Formula, Space group, Case, Theory, Remark, Electron band mass [m₀], measured
rhombohedral HfSi5N8, R-3m, -, GFN1-xTB (tight binding), doubtful, 2.84, -
monoclinic Mg2GeSiN4, Pc, under uniaxial strain of +2% in the [100] direction, DFT-LDA, -, 0.31, -
trigonal GaAlAsSb, P3m1, -, DFT (PBEsol), doubtful: the gap is so narrow that the bands may be inverted, 0.11, -
hexagonal Zn2Al2O5, P63/mmc, at 8 GPa, PBEsol+D3(BJ), -, 0.33, -
Mg2ZnO3, I4/mmm, -, GLLB-SC, -, 0.35, -
In4Se3S, Cm, -, PBE+D3(BJ), -, 0.08, -
monoclinic W2Mo2S3Te5, Pm, "+1.5% strain along [100], no Poisson relaxation", DFT-LDA, -, 0.64, -
Ge2ZrTiO6, I4mm, -, WC, -, 0.41, -
trigonal Ti2Si3C5, P3m1, at 8 GPa, r2SCAN meta-GGA, -, 0.67, -
YGaAlN3, P3m1, -, LDA (VWN), -, 0.38, -
Ga3AlP4, Amm2, at 6 GPa, DFT-LDA, doubtful, 0.40, -
TiO2, Fd-3m, +2.4% biaxial strain in the (001) plane, PBE+U, -, 1.19, "unstrained TiO2 (anatase, I41/amd): electron mass = 1 m_e (single crystal)"